Simulation summary

RuAl (ruthenium monoaluminide) (Pm-3m), in shear on (110) along [1-10], other stresses relaxed
functional: RPBE
τ_true at shear strain γ = 1.4%: 1.10 GPa
τ_true at shear strain γ = 3.5%: 2.77 GPa
τ_true at shear strain γ = 7%: 5.57 GPa
τ_true at shear strain γ = 10.5%: 8.41 GPa
τ_true at shear strain γ = 14%: 11.2 GPa
τ_true at shear strain γ = 17.5%: 13.7 GPa

Si (elemental silicon) (Fd-3m), ordered substitutional alloy with Sn occupying 1/8 of the Si sites, neutral Si7Sn cell of symmetry P-43m, in shear on (111) along [11-2], other stresses relaxed
functional: GGA-PBEsol
τ_true at shear strain γ = 21%: 5.16 GPa
τ_true at shear strain γ = 24.5%: 5.31 GPa
τ_true at shear strain γ = 26.4%: 5.34 GPa
τ_true at shear strain γ = 28%: 5.34 GPa
τ_true at shear strain γ = 29.8%: 5.17 GPa
τ_true at shear strain γ = 31.5%: 4.92 GPa

AlN (aluminium nitride) (P63mc), wurtzite structure, in shear on (10-10) along [0001], other stresses relaxed
functional: GGA-PBEsol
remark: past the first instability in r2SCAN
τ_true at shear strain γ = 28%: 25.6 GPa
τ_true at shear strain γ = 29.3%: 25.8 GPa
τ_true at shear strain γ = 31.5%: 25.4 GPa

InP (indium monophosphide) (F-43m), in shear on (111) along [1-10], other stresses relaxed
functional: r²SCAN
τ_true at shear strain γ = 1.4%: 0.37 GPa
τ_true at shear strain γ = 3.5%: 0.93 GPa
τ_true at shear strain γ = 7%: 1.83 GPa
τ_true at shear strain γ = 10.5%: 2.66 GPa
τ_true at shear strain γ = 14%: 3.39 GPa
τ_true at shear strain γ = 17.5%: 4.01 GPa

Ge (germanium) (Fd-3m), ordered substitutional alloy with Si occupying 1/8 of the Ge sites, neutral Ge7Si cell of symmetry P-43m, in shear on (111) along [11-2], other stresses relaxed
functional: r²SCAN
τ_true at shear strain γ = 35%: 6.34 GPa

TaN (tantalum(III) nitride) (Fm-3m), in shear on (110) along [1-10], other stresses relaxed
functional: GGA-PBEsol
remark: in r2SCAN the structure is unstable, or nearly so, even before it's strained
τ_true at shear strain γ = 17.5%: 24.4 GPa
τ_true at shear strain γ = 19.2%: 23.9 GPa
τ_true at shear strain γ = 21%: 22.8 GPa

SiC (F-43m), in shear on (111) along [1-10], other stresses relaxed
functional: r²SCAN
τ_true at shear strain γ = 42%: 33.0 GPa